Calculated properties

[DFT-PBE] ordered Zn0.5Cd0.5Te (P3m1), superlattice with a 2 + 2 repeat: volume = 33 Å³ per atom